Computed values

compound & space group & method & mean atomic volume [Å³/atom] \\
\hline
Sc-Ir-Ga compound Sc$_{2}$IrGa & No. 225 & DFT-LDA & 16.6 \\
ordered Na$_{0.5}$Li$_{1.5}$Te & No. 115 & r2SCAN+D3(BJ) & 24.8 \\